Computed values

Ge(100)-(2×1) with the dangling bond of each dimer atom saturated by H, band of the antisymmetric C-H stretch of CH3 bonded to N (one mode per cell) at the reacting site after the step Ge-H* + Hf(NEtMe)4 → Ge-NEtMe* + HfH(NEtMe)3, in-plane cell area of 1.3 nm² | rev-vdW-DF2 (remark: the product may have lower forms) | harm. freq.: 2996 cm⁻¹
hydroxylated α-Al2O3(0001), with 15.3 bridging OH per nm², band of the O-H stretch of hydrogen-bonded OH bonded to two Al (2 modes per cell) at the reacting site before the step O-H* + Ru(EtCp)2 → O-Ru(EtCp)* + EtCpH, 1.4 nm² cell | rev-vdW-DF2 (remark: such values missed their lab check in r2SCAN+rVV10) | mean harmonic wavenumber weighted by IR intensity: 3428 cm⁻¹
bare SnO₂(110) in the rutile structure, band of the antisymmetric Sn-O stretch of O bonded to Mo and three Sn (mixed with the Sn-O stretch of O bonded to Mo and Sn; the lower in wavenumber of 2 such; one mode per cell) at the reacting site after the step MoO2Cl2 → MoO2Cl* + Cl*, in-plane cell area of 1.3 nm² | r2SCAN+rVV10 (remark: such values missed their lab check in r2SCAN+rVV10; the product may have lower forms) | harm. freq.: 530 cm⁻¹
otherwise H-terminated Si(001)-2×1, band of the umbrella of GeH3 bonded to Sn (one mode per cell) at the reacting site after the step Ge2H6(g) → GeH3* + GeH3* (at the two atoms of one dimer (bare Si and bare Sn)), in-plane cell area of 2.4 nm² | r2SCAN+rVV10 (remark: the product may have lower forms) | harm. freq.: 755 cm⁻¹ | harmonic frequency with H replaced by D: 542 cm⁻¹
β-Si₃N₄(0001) with NH₂ and NH coverages of 6.0 and 6.0 nm⁻², band of the wag of BH2 bonded to B and N (mixed with the twist of BH2 bonded to B and N; the higher in wavenumber of 2 such; one mode per cell) at the reacting site after the step N-H* + B2H6 → N-B2H5* + H2, in-plane cell area of 1.5 nm² | r2SCAN+rVV10 (remark: such values missed their lab check in r2SCAN+rVV10; the product may have lower forms) | harm. freq.: 1090 cm⁻¹
bare (010) facet of β-phase Ga₂O₃, band of the rock of CH3 bonded to Si (the highest in wavenumber of 3 such; 3 modes per cell) at the reacting site after the step SiMe3(NMe2) → SiMe3* + NMe2*, in-plane cell area of 1.4 nm² | r2SCAN+rVV10 (remark: such values missed their lab check in r2SCAN+rVV10; the product may have lower forms) | mean harmonic wavenumber weighted by IR intensity: 850 cm⁻¹ | harmonic frequency with H replaced by D: 747 cm⁻¹
wurtzite ZnO (P63mc), S on O's site next to a vacancy of O, charge 0, Cs symmetry, local vibrational mode: the highest of 3, in a phonon gap | RPBE at r2SCAN's lattice (remark: its lab check passed, but had no case like this) | harm. freq.: 358 cm⁻¹
α-cristobalite SiO₂(101) surface with 4.9 single silanol groups per nm², band of the O-C stretch of CH3 bonded to O (one mode per cell) at the reacting site after the step O-HfCl3* + MeOH → O-HfCl2(OMe)* + HCl (earlier: HfCl4 binds at O-H and loses Cl as HCl), in-plane cell area of 1.6 nm² | DFT (PBEsol) (remark: such values missed their lab check in r2SCAN+rVV10; the product may have lower forms) | harm. freq.: 1109 cm⁻¹